First-principles data

Formula  System  Functional  Remark  P_ionic from formal oxidation states [μC/cm²]
perovskite CaTiO₃:Zr (6 Zr_Ti per 8 f.u.)  single quasirandom supercell with P21 symmetry at zero stress, pseudocubic axes a, b, c from shortest to longest  GGA-PBEsol  not checked against measurements; the cell is polar, so this may be a frozen ferroelectric's response; includes local shifts around the defects  6.1
perovskite SrTiO3 with 1 Y for Ti and 1 interstitial H in 8 formula units  lowest arrangement found, stress-free, space group P1, pseudocubic axes a ≤ b ≤ c  r2SCAN+rVV10  not checked against measurements; the cell is polar, so this may be a frozen ferroelectric's response; omits the quantum motion that keeps real SrTiO3 non-polar; includes local shifts around the defects  21.1
TiO₂:Y,H (rutile, 1 Y_Ti + 1 H_i in 16 f.u.)  lowest-energy configuration found, relaxed to zero stress, space group P1, parent rutile axes with a ≤ b  r2SCAN+rVV10  not checked against measurements; the rutile cell can't hold a distortion that may lower it; the cell is polar, so this may be a frozen ferroelectric's response; undoped rutile TiO2 comes out much too soft; includes local shifts around the defects  7.1
rutile-based superlattice of TiO₂ and HfO₂ layered parallel to the (101) plane  1 cation layers alternating with 1, unstressed Pc phase, parent rutile axes  GGA-PBEsol  not checked against measurements; the cell is polar, so this may be a frozen ferroelectric's response; undoped rutile TiO2 comes out much too soft  15.9
perovskite SrTiO3 with 1 Ti for Sr and 1 Sr vacancy in 8 formula units  lowest arrangement found, stress-free, space group Pm, pseudocubic axes a ≤ b ≤ c  DFT-LDA  not checked against measurements; functionals give different space groups; the cell is polar, so this may be a frozen ferroelectric's response; omits the quantum motion that keeps real SrTiO3 non-polar; includes local shifts around the defects  43.1
(Ga, Ta) co-doped SrTiO₃ perovskite (1 Ga and 1 Ta on Ti sites per 8 f.u.)  lowest arrangement found, stress-free, space group R3, pseudocubic axes a ≤ b ≤ c  r2SCAN+rVV10  not checked against measurements; functionals disagree on whether it's polar; the cell is polar, so this may be a frozen ferroelectric's response; omits the quantum motion that keeps real SrTiO3 non-polar; includes local shifts around the defects  5.9
perovskite SrTiO₃:Ba (1 Ba_Sr per 4 f.u.)  Pm phase under (110) epitaxial strain of 0%, referred to pseudocubic axes a ≤ b  DFT-LDA  not checked against measurements; for one orientation of the dopants; the cell is polar, so this may be a frozen ferroelectric's response; its symmetry isn't settled; omits the quantum motion that keeps real SrTiO3 non-polar; includes local shifts around the defects  9.6
perovskite SrTiO3 with 1 Y for Sr and 1 Al for Ti in 8 formula units  one quasi-random cell, stress-free, space group P1, pseudocubic axes a ≤ b ≤ c  r2SCAN+rVV10  not checked against measurements; the cell is polar, so this may be a frozen ferroelectric's response; omits the quantum motion that keeps real SrTiO3 non-polar; includes local shifts around the defects  10.5
rutile cell of 8 TiO₂ formula units in which 2 Y and 1 Mo occupy Ti sites  lowest-energy configuration found, zero stress, space group Imm2, ideal rutile axes a ≤ b  DFT-LDA  not checked against measurements; the cell is polar, so this may be a frozen ferroelectric's response; undoped rutile TiO2 comes out much too soft; includes local shifts around the defects  14.5
rutile TiO₂ with 1 Ti replaced by Ge in a supercell of 8 formula units  (101) film coherently strained to SnO₂, space group P1, axes of the ideal rutile cell  r2SCAN+rVV10  not checked against measurements; the cell is polar, so this may be a frozen ferroelectric's response; undoped rutile TiO2 comes out much too soft; includes local shifts around the defects  19.7
perovskite SrTiO3 with 1 Hf for Ti in 4 formula units  (001) film at +1% biaxial strain, space group P1, pseudocubic axes a ≤ b  r2SCAN+rVV10  not checked against measurements; for one orientation of the dopants; the cell is polar, so this may be a frozen ferroelectric's response; omits the quantum motion that keeps real SrTiO3 non-polar; includes local shifts around the defects  16.1
TiO₂ in the rutile structure  (111) film clamped to the lattice of SnO2, space group Cc, the ideal rutile cell's axes a ≤ b  DFT-LDA  not checked against measurements; the cell is polar, so this may be a frozen ferroelectric's response; undoped rutile TiO2 comes out much too soft  28.0